Task: estimate the r2SCAN shifted to the HSE06 gap result for Ba2CdB6O12 (space group R-3).
Answer: lowest photon energy with direct absorption coefficient α_dir ≥ 1 μm⁻¹ 7.06 eV, calculated offset of the absorption onset above the band gap 0.81 eV, lowest photon energy with direct absorption coefficient α_dir ≥ 10 μm⁻¹ 7.88 eV, absorption coefficient at 589 nm from direct transitions 0.00 per μm and ideal PCE at 0.5 μm absorber thickness (direct transitions only) 0.0 %